{"formula": "the reaction cyclo[CCHCH2CH(O)CHCH]* → cyclo[CCHCHCH(O)CHCH]* + H* on Ru(10-15)", "xc": "optB88-vdW//rev-vdW-DF2", "remark": "not checked against measurements", "reaction energy at infinite separation of the adsorbed species [eV]": -0.56}
{"formula": "the gas-phase reaction Zr(CH3O)(MeCp)2(CH3) → Zr(MeCp)2(CH3) + CH3O", "xc": "RPBE//PBE0-D3(BJ)", "remark": "not checked against measurements", "heat of reaction, ΔH, at 298 K [kJ mol⁻¹]": 360.2}
{"formula": "gaseous SnF3⁻", "case": "singlet, anion of: tin trifluoride", "xc": "ωB97X-D3(BJ)", "r(Sn-F) (center to ligand) [Å]": 2.000, "F–Sn–F angle [deg]": 95}
{"formula": "low-density amorphous InGaZnO4 (4.75 g/cm³)", "case": "In atom (bonded to 6 O at 2.12 to 2.41 Å), pristine, quenched model 5", "xc": "r²SCAN", "remark": "such values missed their lab check, which had only other elements; a learned potential made the glass", "¹¹⁵In nuclear quadrupole coupling constant (C_Q) [MHz]": 135, "η (EFG)": 0.80}
{"formula": "amorphous In-Ga-Zn-O (In:Ga:Zn = 5:1:3)", "case": "Zn atom (bonded to 4 O at 1.94 to 2.04 Å), pristine, quenched model 2", "xc": "r2SCAN with semicore states", "remark": "such values missed their lab check; a learned potential made the glass", "electric quadrupole interaction constant C_Q(⁶⁷Zn) [MHz]": 18.5}
{"formula": "amorphous Si3N4 surface with 4.3 NH2 nm⁻² and 4.3 NH nm⁻²", "case": "HfCl4 adsorbed on a full inhibitor layer of pivalic acid (bound by tBuCOOH + NH2* → C5H9O2* + NH3; 3.4 per nm²), less one molecule per cell,, lateral cell area: 1.16 nm²", "xc": "transition-state theory on ωB97M-V//r2SCAN+rVV10", "remark": "not checked against measurements; one patch of a glass that a learned potential made; the slab has a lower form; with estimated vibrations", "molecular desorption activation energy from the local Arrhenius slope at 250 °C [eV]": 1.71, "decadic logarithm of the molecular desorption rate constant in s⁻¹ at 150 °C": -1.6, "decadic logarithm of the molecular desorption rate constant in s⁻¹ at 250 °C": 2.3, "decadic logarithm of the molecular desorption rate constant in s⁻¹ at 350 °C": 5.0}
{"formula": "hydroxylated α-cristobalite SiO2(101) (single silanols, 4.9 OH/nm²)", "case": "band of the O-H stretch of OH bonded to Si (the lower in wavenumber of 2 such; one mode per cell) at the reacting site after the step Hf-O-H* + HfCl4 → Hf-O-HfCl3* + HCl (earlier: HfCl4 binds at O-H and loses Cl as HCl, then H2O replaces the grafted group's Cl with OH, releasing HCl (three times)), lateral cell size 1.6 nm²", "xc": "rev-vdW-DF2", "remark": "the product may have lower forms", "average interatomic distance in the bonds that stretch [Å]": 0.978}
{"formula": "decomposition SiClF3* → SiClF2* + F* over Ni-terminated δ-Ni2Si(100), indexed with b < a < c", "xc": "r2SCAN+rVV10//rev-vdW-DF2", "remark": "not checked against measurements", "reaction energy at infinite separation of the adsorbed species [eV]": -0.33}